Simulation summary

compound	space group	theory	εs
barium oxide Ba₂O₃	I4₁md	DFT (PBE)	21.5